First-principles data

Mo(110) slab with a p(2×1) array of O adatoms in threefold-coordinated hollows (½ monolayer), C atom (bonded to H, O and C, and to Mo of the surface) of intact adsorbed benzaldehyde, surface coverage 0.89 nm⁻² | r2SCAN on r2SCAN+rVV10 geometries | ground-state QTAIM charge of C: 0.25 e | Q_Bader of C (final state, incl. core-hole charge): -0.64 e | Bader electrons gained by the adsorbate upon core-hole creation (overestimates the charge transfer): 0.76
4H-SiC (P63mc), O on C's site next to interstitial O, 4H polytype, charge +2, on the C site with 4 Si at 1.88 to 1.90 Å | r2SCAN | average Bader charge of 2 C atoms 3.1 Å from the defect center: -2.71 e | Q_Si (Bader, single atom at r = 3.2 Å from the defect centre): 2.76 e | Q_Si (Bader, single atom at r = 3.3 Å from the defect centre): 2.76 e | average Bader charge of 2 C atoms 3.5 Å from the defect center (lower-valued of 2 types at that distance): -2.74 e | q_Bader(C) for one atom 3.5 Å from the defect center (higher of 2 distinct values at this distance): -2.67 e | Q_C (Bader, single atom at r = 3.8 Å from the defect centre): -2.74 e
amorphous HfO2 surface with OH at an areal density of 6.7 nm⁻², C atom (bonded to H and 3 F) of intact adsorbed CHF3, surface coverage 0.84 nm⁻² | r2SCAN on r2SCAN+rVV10 geometries (remark: one small patch, and a learned potential made the glass) | ground-state QTAIM charge of C: 1.73 e | Q_Bader of C (final state, incl. core-hole charge): 0.88 e | Bader electrons gained by the adsorbate upon core-hole creation (overestimates the charge transfer): 0.12
dehydrated amorphous SiO2 with strained, exposed Si sites and 1.4 free OH/nm², C atom (in C4H10O3P; bonded to 3 H and C) of reacted BuPO3H2 (split into C4H10O3P (on Si) and H (on O)), surface coverage 0.69 nm⁻² | r2SCAN on r2SCAN+rVV10 geometries (remark: one small patch, and a learned potential made the glass; the surface is metastable, as it has a lower form; other products may be lower) | ground-state QTAIM charge of C: 0.05 e | Q_Bader of C (final state, incl. core-hole charge): -1.10 e | Bader electrons gained by the adsorbate upon core-hole creation (overestimates the charge transfer): 0.04
hydroxylated bixbyite In2O3(111), with 3.4 bridging OH per nm², C atom (in C2H5S; bonded to 3 H and C) of the adsorbed product of the step OH* + EtSH → SEt* + H2O, coverage 0.56 per nm² | r2SCAN on r2SCAN+rVV10 geometries (remark: the product may have lower forms) | ground-state QTAIM charge of C: 0.03 e | Q_Bader of C (final state, incl. core-hole charge): -1.10 e | Bader electrons gained by the adsorbate upon core-hole creation (overestimates the charge transfer): 0.18
amorphous Al2O3 surface with OH at an areal density of 7.2 nm⁻², C atom (bonded to H, N and C; one of 2 alike) of intact adsorbed pyridine, surface coverage 0.90 nm⁻² | r2SCAN on r2SCAN+rVV10 geometries (remark: one small patch, and a learned potential made the glass; the surface is metastable, as it has a lower form; less sure, as electrons probably drifted into a level that the hole pulls down) | Q_Bader of C (final state, incl. core-hole charge): -0.69 e | Bader electrons gained by the adsorbate upon core-hole creation (overestimates the charge transfer): 0.12
gaseous triisobutylaluminium (Al(iBu)3), C atom (bonded to 2 H, C and Al; one of 3 alike), gas phase, single molecule | r2SCAN on r2SCAN+rVV10 geometries | ground-state QTAIM charge of C: -0.64 e | Q_Bader of C (final state, incl. core-hole charge): -1.33 e | highest minus lowest initial-state C 1s core-level shift (CLS) among like atoms: 0.05 eV
clean (100) surface of TiN, C atom (in C3H9Si; bonded to 3 H and Si; one of 3 alike) of the adsorbed product of the step SiMe3(NMe2) → SiMe3* + NMe2*, surface coverage 0.86 nm⁻² | r2SCAN on r2SCAN+rVV10 geometries (remark: the product may have lower forms) | ground-state QTAIM charge of C: -0.74 e | highest minus lowest initial-state C 1s core-level shift (CLS) among like atoms: 0.22 eV
bare CoSi2(111), ending in a Si-Co-Si trilayer, C atom (bonded to H and 2 C; one of 5 alike) of intact adsorbed aniline, coverage 0.91 per nm² | r2SCAN on r2SCAN+rVV10 geometries | ground-state QTAIM charge of C: 0.01 e | Q_Bader of C (final state, incl. core-hole charge): -1.26 e | Bader electrons gained by the adsorbate upon core-hole creation (overestimates the charge transfer): 0.64 | highest minus lowest initial-state C 1s core-level shift (CLS) among like atoms: 0.24 eV
bare a-InGaZnO4, C atom (bonded to H and 2 O) of intact adsorbed HCOOH, surface coverage 0.86 nm⁻² | r2SCAN on r2SCAN+rVV10 geometries (remark: one small patch, and a learned potential made the glass; at best metastable, as a reacted form is lower) | ground-state QTAIM charge of C: 1.64 e
bare Ru(0001), C atom (in C8H24N4Ta; bonded to 3 H and N; one of 8 alike) of the adsorbed product of the step Ta(NMe2)5 → Ta(NMe2)4* + NMe2*, coverage 0.99 per nm² | r2SCAN on r2SCAN+rVV10 geometries (remark: the product may have lower forms) | ground-state QTAIM charge of C: 0.25 e | Q_Bader of C (final state, incl. core-hole charge): -0.81 e | Bader electrons gained by the adsorbate upon core-hole creation (overestimates the charge transfer): 0.67 | highest minus lowest initial-state C 1s core-level shift (CLS) among like atoms: 0.49 eV
gaseous diisopropyltellurium (Te(iPr)2), C atom (bonded to 3 H and C; one of 4 alike), gas phase, single molecule | r2SCAN on r2SCAN+rVV10 geometries | ground-state QTAIM charge of C: -0.01 e | Q_Bader of C (final state, incl. core-hole charge): -1.07 e